Calculated properties

Task: estimate the ωB97X-D3(BJ) result for the gas-phase transition state leading from CH3CH2SH and cyclic OSiH2OSiH2OSiH2OSiH2 to CH3CH2SSiH2OSiH2OSiH2OSiH2OH (singlet path; second reactant: a molecular model of a siloxane ring of four Si; surface modeled: silica).
Answer: interatomic distance R(Si-S) of the incipient bond 2.42 Å and Si–S Mayer bond order (forming bond) 0.72